Computed values

one Mn atom on a free-standing 1H-WS2 sheet with a WS3 vacancy complex cut from the top side, three S neighbours of the missing W being absent was studied in rev-vdW-DF2 on r²SCAN+rVV10 geometries (remark: the same calculation in r2SCAN+rVV10 missed its lab check), where its E_sheet + E_free atom − E_sheet+atom at the most stable site equals 4.88 eV and its energy relative to an adatom on the pristine sheet at its deepest site equals -4.44 eV. An O atom occupying a N lattice site (ON) in α-GaN (defects of charge +1 at 1 × 10²⁰ cm⁻³, no scattering by free electrons or holes) was studied in HSE06 (partly with r²SCAN force constants) + T-matrix and Boltzmann transport (remark: the same calculation in r2SCAN missed its lab check on dopants that give free carriers), where its avg. phonon-defect scattering rate (ΔM only, f = 1 THz) equals 3.4e-05 ns⁻¹, its avg. phonon-defect scattering rate (ΔM only, f = 1.5 THz) equals 0.00017 ns⁻¹, its avg. phonon-defect scattering rate (ΔM only, f = 2 THz) equals 0.00053 ns⁻¹, its avg. phonon-defect scattering rate (ΔM only, f = 3 THz) equals 0.0026 ns⁻¹, its avg. phonon-defect scattering rate (ΔM only, f = 4 THz) equals 0.0095 ns⁻¹ and its avg. phonon-defect scattering rate (ΔM only, f = 6 THz) equals 0.016 ns⁻¹. A Sn atom occupying a Bi lattice site (SnBi) in Aurivillius-phase Ta2Bi2SrO9 (space group Cmc2_1) was studied in r²SCAN with HSE06 band edges (remark: such peaks were too low in GaN; this method missed its lab check on levels), where its PL band maximum ħω_max for radiative capture of a VBM hole in charge state -1 equals 1.05 eV. Within ωB97M-V without VV10//ωB97X-D3(BJ), gaseous ReO(NH2) (name: amidooxorhenium) is found to have a net dipole moment of 3.85 D.